Calculated properties

| formula | space group | case | theory | remark | ⁶⁹Ga isotropic hyperfine coupling [MHz] | b(⁶⁹Ga) (axial hf term, A∥ = a + 2b) [MHz] |
|---|---|---|---|---|---|---|
| wurtzite GaN | P6₃mc | Ca–Be complex (CaGa–BeGa), charge -1, spin 1/2, about C1 symmetry, nucleus: Ga with 4 N at 1.92 to 1.96 Å, 1.96 Å from the atom with the most spin | r²SCAN on HSE06 geometries | the isotropic part lacks core polarization; in a test radical the isotropic part was over 25% off the all-electron value | -94.5 | -1.82 |